DFT results

r2SCAN+rVV10 gives a surface Ga atom (bonded to 3 O, and to C of the adsorbate; 1.1 Å below the adsorbate-free surface's top heavy atom) beside intact adsorbed CF2 on amorphous InGaZnO₄ surface at a coverage of 6.9 OH per nm² (θ = 0.86 nm⁻²) (remark: one small patch, and a learned potential made the glass; the surface is metastable, as it has a lower form; a bond of the surface opens) a shortest Ga-O bond distance of 1.81 Å, a Ga-O bond length (max) of 1.93 Å and a length of the Ga-C bond to the adsorbed species of 2.01 Å. r2SCAN+rVV10 gives a surface Ga atom (bonded to 4 O; 1.5 Å below the surface's top heavy atom; one of 4 alike) of bare (010) β-Ga₂O₃ (remark: the surface is metastable, as it has a lower form) a shortest Ga-O bond distance of 1.81 Å and a Ga-O bond length (max) of 1.88 Å.